W3HfN2 [P4mm], Bi_W (site 3 of 3), dopant: Bi, 8.33% / r²SCAN / DOS within ~0.4 eV of EF 0.293 states/eV per atom
Al8CoSc2 [P4/mmm] / optB88-vdW / DOS within ~0.4 eV of EF 0.327 states/eV per atom
fcc Pd / HISS / DOS within ~0.4 eV of EF 1.314 states/eV per atom
Sn4Ag9Au3 [P3m1] / optPBE-vdW / DOS within ~0.4 eV of EF 0.349 states/eV per atom
MoTi4HfN6 [C2/m] / r²SCAN / DOS within ~0.4 eV of EF 0.392 states/eV per atom
Co7Hf4Si6 [Im-3m], Au_Co (6-fold site), 1 of 14 replaced / LDA / DOS within ~0.4 eV of EF 0.566 states/eV per atom
Ba2CaTaO6 [C2/m], Na substituting for Ca, 1 in 4 / optB88-vdW / DOS within ~0.4 eV of EF 0.877 states/eV per atom
In7Mg [Fm-3m], Ca_Mg, 1 of 4 replaced / r²SCAN (remark: doubtful) / DOS within ~0.4 eV of EF 0.491 states/eV per atom
Ga2Ru2YB [P4/mmm] / r2SCAN+D3(BJ)+SOC / DOS within ~0.4 eV of EF 0.335 states/eV per atom
PuSi2 [P6/mmm], neutral Pu vacancy, 36-atom cell / GGA-PBEsol (remark: not the ground state) / DOS within ~0.4 eV of EF 1.837 states/eV per atom / spin polarization near EF 70.57 % / net μ_spin per cell 59.13 μ_B / maximum spin magnetic moment on a single atom 4.795 μ_B
Bi4SeS [P-3m1] / GGA-PBEsol / DOS within ~0.4 eV of EF 0.452 states/eV per atom
CrNi24Ge11 [P-62m] / LDA / DOS within ~0.4 eV of EF 0.663 states/eV per atom / spin polarization near EF 12.43 % / maximum spin magnetic moment on a single atom 2.378 μ_B